Calculated properties

revTPSS predicts that zinc-blende SiGe (F-43m) has a mean atomic volume of 21.5 Å^3/atom.

GGA-PBEsol predicts that KScSn2O6 (P4/mmm) (at 8 GPa) has a mean atomic volume of 12.1 Å^3/atom.